Simulation summary

DFT-r2SCAN predicts that AgAlTe2 (P-4m2) has a ΔEf of -0.4 eV atom⁻¹.

DFT-r2SCAN predicts that SrInGeH (P3m1, trigonal) has a ΔEf of -0.5 eV atom⁻¹.

r2SCAN+rVV10 predicts that Ag₂ZnIn₂S₅ (Cm, monoclinic) has a ΔEf of -0.6 eV atom⁻¹.

DFT-r2SCAN gives orthorhombic ZnSiN₂ (Pna2₁, orthorhombic) (non-spin-polarized) a ΔEf of -1.0 eV atom⁻¹.

r2SCAN+rVV10 gives BaLa₂Te₄ (I4̄2d, tetragonal) a ΔEf of -2.0 eV atom⁻¹.

SCAN predicts that wurtzite-derived BeSiN₂ has a ΔEf of -1.4 eV atom⁻¹.

DFT-HSE06 gives Cd2ZnTe3 (Cc) a ΔEf of -0.6 eV atom⁻¹.

DFT-r2SCAN gives Au4Al (P213) (no spin) a ΔEf of -0.2 eV atom⁻¹.